Calculated properties

Q: What does r2SCAN ΔSCF give for a Zn atom (neighbours O at 1.96, 1.96 and 1.99 Å; H at 1.60 Å; nearest metal Ga at 2.91 Å; 1.6 Å from the defect) at an O vacancy holding two H (charge 0; as two H on metals; the missing O was bonded to 3 In and 1 Zn; nearest metals Zn at 1.9 Å, In at 2.2 Å, In at 2.2 Å, In at 2.3 Å and Zn at 3.0 Å) in amorphous InGaZnO4 (remark: not checked against measurements; a learned potential made the glass)?
A: The Zn 2p core-level binding energy shift relative to the Zn average in the defect-free film is 0.41 eV.